α-cristobalite SiO₂(101) with a single-silanol density of 4.9 nm⁻², band of the Si-O stretch of OH bonded to Hf and Si (one mode per cell) at the reacting site after the step O-Hf(OMe)3* + H2S → O-Hf(OMe)2(SH)* + MeOH (earlier: Hf(OMe)4 monomer binds at O-H and loses OMe as MeOH), in-plane cell area of 1.6 nm² by DFT (PBEsol) (remark: not checked against measurements; the product may have lower forms; less sure, as it couples to atoms that were held) => infrared intensity (per cell, field normal to the surface) 31 km/mol